theta-Al2O3 in C2/m, Mg on Al's site next to Si on Al's site, charge -1, spin 1/2, on the Al site with 4 O at a mean 1.77 Å and the Al site with 6 O at a mean 1.93 Å, about C1 symmetry, nucleus: Al with 6 O at 1.86 to 2.00 Å, 3.27 Å from the atom with the most spin
functional: HSE06 hybrid DFT
remark: this charge is never the stable one
quadrupole coupling eQVzz/h of ²⁷Al: 2.84 MHz
field-gradient asymmetry η: 0.37
net spin on the atom (in its Voronoi cell): 0.011 electrons
net s spin on the atom (in its PAW sphere): 0.005 electrons
net p spin on the atom (in its PAW sphere): 0.004 electrons
net d spin on the atom (in its PAW sphere): 0.001 electrons